Calculated properties

Compound, Symmetry, System, Method, Remark, Result
0.25 ML O(hcp)/Ru(0001)-(2×2), -, "C atom (in CH3Al; bonded to 3 H and Al) of reacted AlHMe2 (split into CH4Al (on O and Ru) and CH3 (on Ru)), coverage 0.99 per nm²", r²SCAN ΔSCF on r²SCAN+rVV10 geometries, not checked against measurements; other products may be lower, "initial-state part of the C 1s shift (relative to C bonded to 3 H and Al in gaseous AlHMe2, after adding the adsorbate-free surface's work function) 1.04 eV"
gaseous Se(iPr)2, -, name: diisopropylselenium, ωB97M-V//ωB97X-D3(BJ), -, energy change of the cation on relaxation from the neutral geometry -0.06 eV
the gas-phase dissociative electron attachment e⁻ + BBr3(thf) → BBr2(thf) + Br⁻, -, thf: tetrahydrofuran, r²SCAN-D4//ωB97X-D3(BJ), not checked against measurements, 0 K thermochemical threshold energy 0.65 eV
polar orthorhombic (Pca21) ZrO2 with Ca on 3.12% of the cation sites and compensating vacancies on 1.56% of the O sites, -, "(001) film at -1% biaxial strain, one quasi-random Zr31CaO63 cell, uniform polarization reversal with the polar and spacer layers swapping roles", LDA, the same calculation in r2SCAN+rVV10 missed its lab check; real films switch at far lower fields, "forward intrinsic coercive field (maximum-slope estimate from the switching path) 9.2 MV/cm; ideal coercive field from the steepest point of the switching energy profile, backward 6.2 MV/cm"
neutral Ar atom interacting with a neutral Rb atom in vacuum, -, "lowest electronic state found, relative to the separate atoms", scalar-relativistic Hartree-Fock, not checked against measurements, interatomic potential at 1.1 Å 101.2 eV; interatomic potential at 1.2 Å 72.92 eV; interatomic potential at 1.3 Å 53.64 eV; interatomic potential at 1.4 Å 40.24 eV; interatomic potential at 1.5 Å 30.00 eV; interatomic potential at 1.6 Å 22.26 eV
clean AlN(0001) slab with Al adatoms in 2×2 periodicity, -, "reaction H2(g) → H* + H* (dissociative adsorption; H goes to the Al rest atom and H to the Al adatom) at an adatom and the nearest rest atom (bare Al and bare Al), 1.00 nm² cell", r²SCAN+rVV10, "its k-points omit Γ, so the gap may be too wide", highest occupied level of the slab relative to the vacuum level before the reaction -4.51 eV; vacuum-referenced LUMO level of the slab prior to the reaction -3.00 eV
gaseous Ru(CO)(PH3), -, name: carbonyl(phosphine)ruthenium, ωB97X-D3(BJ), a ground state's spin is unsure, Ru–C separation 1.893 Å; Ru–P separation 2.359 Å; C-Ru-P bond angle 177 degrees
beta-silicon nitride, P63/m, "zirconium incorporated on the silicon sublattice (Zr_Si), in its lowest form at each charge", DD-r²SCAN, the supercell may bias an open shell's anisotropy; not checked against measurements, "strain derivative of the defect formation energy, dE_f/dε, for biaxial tension in the (001) plane, q = -1, E_F at the VBM -292 meV/%; rate of change of the formation energy with uniaxial-stress tensile strain along [100], q = -1, Fermi energy at the valence band edge, lowest value over orientations -172 meV/%; formation energy change per unit tensile strain under [100] uniaxial stress, highest value over orientations, q = -1, E_F at the valence band maximum -33 meV/%"